Crystal  Case  Method  Remark  Result
the first transition state in the aqueous cleavage of the Si-O bond of Si((CH2)3NH2)(OH)2-OSiH3 (a cluster model of a low-k film or a silane's monolayer) by acid hydrolysis with H3O⁺  3 further explicit waters, etchant at 1 mol/L, associative path; at this point: Si-O forms  ωB97M-V/SMD//B3LYP-D4  a structure keeps a stray imaginary mode  Si–O(leaving group) Wiberg bond index 0.58; net atomic charge of the silicon centre from intrinsic atomic orbitals 1.77 e; IAO charge on the leaving O -1.02 e; WBI of the forming Si–O bond 0.25
intermediate in the aqueous cleavage of the Si-O bond of Si(OH)3-OB(OH)2 (a cluster model of borosilicate glass) by water (helped by NH3)  3 further explicit waters, etchant at 1 mol/L, associative path; at this point: adduct  ωB97M-V/SMD//B3LYP-D4  -  Si–O(leaving group) Wiberg bond index 0.48; net atomic charge of the silicon centre from intrinsic atomic orbitals 1.87 e; IAO charge on the leaving O -0.85 e